Simulation summary

compound; functional; result
film of CuAlTe2(110) on Na2Te(111); r²SCAN+rVV10 with HSE06 band edges; "valence band offset of CuAlTe2 with respect to Na2Te 0.659 eV; conduction band offset of CuAlTe2 with respect to Na2Te 0.0498 eV"
film of AlP(110) on SnS(100), fit 2; r²SCAN+rVV10 with HSE06 band edges; "valence band offset of AlP with respect to SnS -0.433 eV; conduction band offset of AlP with respect to SnS 0.604 eV"